Computed values

MeOH adsorbed on bare amorphous HfO2, molecular adsorbate, areal density 0.84 nm⁻² / HSE06-D3//r²SCAN+rVV10 (remark: not checked against measurements; one small patch, and a learned potential made the glass; at best metastable, as a reacted form is lower in r2SCAN+rVV10) / ΔE_ads (negative means binding) -1.77 eV
N2O adsorbed on Rh(111) precovered with 2.5 Me-amd per nm², 1.57 nm² cell, Me-amd: N,N'-dimethylacetamidinate / r²SCAN+rVV10//rev-vdW-DF2 (remark: the same calculation in rev-vdW-DF2 missed its lab check on clean surfaces; the slab's lower magnetic state isn't used) / binding energy to the surface (negative if bound) -1.09 eV